Calculated properties

Task: estimate the VASP (PBEsol) result for WS$_{2}$ incorporating 5% MoS$_{2}$ and 10^20.6 tantalum atoms per cm³, grown at 800 °C with anion share 1 under a hydrogen pressure of 10^−4 bar and subsequently heat-treated at 675 °C (remark: hydrogen from H2 or its compound with the anion, whichever gives it the lower chemical potential).
Answer: log10 of the holes per cm³ 20.60, acceptor level 0.109 eV and supersaturation 0.113 eV

Q: What does HSE06 defect energies in mass action give for 4H-SiC, doped with 10^19.6 cm⁻³ Al, grown at 1800 °C with anion share 1 and 10^−1 bar of hydrogen, annealed at 1200 °C (remark: hydrogen from H2 or its compound with the anion, whichever gives it the lower chemical potential)?
A: The log10 of the holes per cm³ is 18.42 and the supersaturation is -0.153 eV.

Q: What does VASP (PBEsol) give for 10^15.2 cm⁻³ Zn-doped Ge–10 at.% Si grown at a temperature of 425 °C?
A: The log10 of the holes per cm³ is 18.86 and the acceptor level is 0.0263 eV.

Q: What does VASP (PBEsol) give for ZnTe, doped with 10^18.5 cm⁻³ P, grown at 830 °C with anion share 0.67 and 10^−1 bar of hydrogen, annealed at 450 °C?
A: The log10 of the holes per cm³ is 18.82, the log10 of the solubility per cm³ is 19.77 and the supersaturation is -0.473 eV.